Calculated properties

According to CCSD(T)//ωB97X-D3(BJ), the dissociative (e,2e) reaction of gas-phase BI yielding B⁺ and atomic I (remark: not checked against measurements) has a thermochemical reaction threshold ΔE(0 K) of 11.59 eV. At the ωB97M(2) with measured sublimation enthalpies and rev-vdW-DF2's formation energy of the solid level, the reaction 1/2 [Sc(N(CH3)2)3]2(g) + 3 AlH3(N(CH3)3)(g) → Al3Sc(s) + 3 N(CH3)3(g) + 3 HCN(g) + 6 H2(g) + 3 CH4(g) (remark: the same calculation in ωB97M-V missed its lab check) shows a 298 K reaction enthalpy of 3.27 eV.